Simulation summary

When bis(cyclopentadienyl)ruthenium adsorbed on Ru(0001) with a (2×2) overlayer of 0.25 ML O in hcp hollow sites (in-plane cell area 1.01 nm²) is calculated with r²SCAN+rVV10 (remark: not checked against measurements), the molecular E$_{ads}$, negative for exothermic adsorption is -1.11 eV.

We ran r²SCAN+rVV10 on MoF6 adsorbed on a full inhibitor layer of (dimethylamino)trimethylsilane (bound by SiMe3(NMe2) + H* → SiC3H9* + C2H7N; 2.7 per nm²), less one molecule per cell, on amorphous Al$_{2}$O$_{3}$ with 7.2 OH per 100 Å² of surface (in-plane cell area 1.11 nm²) (remark: not checked against measurements; one patch of a glass that a learned potential made; the slab has a lower form) and found that its molecular E$_{ads}$, negative for exothermic adsorption is -1.03 eV.

When Mo(CO)6 adsorbed on a full inhibitor layer of butylamine (bound by BuNH2 → C4H11N*; 1.7 per nm²), less one molecule per cell, on amorphous Si$_{3}$N$_{4}$ film surface with NH$_{2}$ and NH site densities of 4.3 and 4.3 nm⁻², respectively (in-plane cell area 1.16 nm²) is calculated with r²SCAN+rVV10 (remark: not checked against measurements; one patch of a glass that a learned potential made; the slab has a lower form), the molecular E$_{ads}$, negative for exothermic adsorption is -0.59 eV.

When HfCl4 adsorbed on TiN(111), with a full layer of NH in the places of the next N (0.93 nm² cell) is calculated with r²SCAN+rVV10 (remark: not checked against measurements), the molecular E$_{ads}$, negative for exothermic adsorption is -1.57 eV.

We ran r²SCAN+rVV10 on TaCl5 adsorbed on a full inhibitor layer of (dimethylamino)trimethylsilane (bound by SiMe3(NMe2) → SiC5H14N* + ½ H2; 2.0 per nm²) on bare W(110) surface (in-plane cell area 1.48 nm²) (remark: not checked against measurements; it binds more strongly between the inhibitors) and found that its molecular E$_{ads}$, negative for exothermic adsorption is -0.92 eV.

We ran rev-vdW-DF2//r²SCAN+rVV10 on MoOCl4 adsorbed on a full inhibitor layer of butanethiol (bound by BuSH → C4H9S* + ½ H2; 5.9 per nm²) on bare Mo(110) surface (in-plane cell area 1.54 nm²) (remark: not checked against measurements; it binds more strongly between the inhibitors; the adsorbed precursor is ionized, so this holds only at about one per cell) and found that its molecular E$_{ads}$, negative for exothermic adsorption is -1.63 eV.

When MoCl5 adsorbed on a full inhibitor layer of phenylphosphonic acid (bound by PhPO3H2 + OH* → PC6H6O3* + H2O; 3.4 per nm²) on amorphous SiO2 with 4.1 OH per nm² (1.45 nm² cell) is calculated with r²SCAN+rVV10 (remark: not checked against measurements; one patch of a glass that a learned potential made; the slab has a lower form), the molecular E$_{ads}$, negative for exothermic adsorption is -0.63 eV.

We ran ωB97M-V//r²SCAN+rVV10 on HfCl4 adsorbed on a full inhibitor layer of ethanol (bound by EtOH + OH* → C2H5O* + H2O; 4.1 per nm²), less one molecule per cell, on amorphous TiO2 with 4.1 OH per nm² (1.46 nm² cell) (remark: not checked against measurements; includes a rearrangement of the surface; one patch of a glass that a learned potential made) and found that its molecular E$_{ads}$, negative for exothermic adsorption is -2.21 eV.

When (cyclopentadienyl)tris(dimethylamido)hafnium adsorbed on a full inhibitor layer of butylamine (bound by BuNH2 + OH* → C4H10N* + H2O; 4.2 per nm²), less one molecule per cell, on amorphous HfO2 with 6.7 OH per nm² (1.19 nm² cell) is calculated with HSE06-D3(BJ)//r²SCAN+rVV10 (remark: not checked against measurements; one patch of a glass that a learned potential made), the molecular E$_{ads}$, negative for exothermic adsorption is -0.85 eV.

We ran optB88-vdW//r²SCAN+rVV10 on MoCl5 adsorbed on Si(100)-2×1:H, with a single H on every dimer atom (in-plane cell area 1.18 nm²) (remark: not checked against measurements) and found that its molecular E$_{ads}$, negative for exothermic adsorption is -0.89 eV.

When H2 adsorbed on a full inhibitor layer of 2,2,6,6-tetramethyl-3,5-heptanedione (enol) (bound by Hthd → C11H19O2* + ½ H2; 1.3 per nm²) on bare Cu(111) surface (in-plane cell area 1.48 nm²) is calculated with RPBE//r²SCAN+rVV10 (remark: r2SCAN+rVV10 missed its lab check on layers' densities and losses), the molecular E$_{ads}$, negative for exothermic adsorption is 0.23 eV.

When H2O adsorbed on a full inhibitor layer of aniline (bound by aniline + OH* → C6H6N* + H2O; 2.3 per nm²) on hydroxylated monoclinic ZrO2(-111), with 4.5 bridging OH per nm² (1.33 nm² cell) is calculated with optB88-vdW//r²SCAN+rVV10 (remark: r2SCAN+rVV10 missed its lab check on layers' densities and losses), the molecular E$_{ads}$, negative for exothermic adsorption is -0.88 eV.

We ran rev-vdW-DF2//r²SCAN+rVV10 on MoCl5 adsorbed on a full inhibitor layer of (dimethylamino)trimethylsilane (bound by SiMe3(NMe2) + H* → SiC3H9* + C2H7N; 2.5 per nm²) on a-Si$_{2}$N$_{2}$O with mixed termination (1.7 NH$_{2}$ + 3.4 OH + 3.4 NH per nm²) (in-plane cell area 1.18 nm²) (remark: not checked against measurements; one patch of a glass that a learned potential made; the slab has a lower form) and found that its molecular E$_{ads}$, negative for exothermic adsorption is -0.53 eV.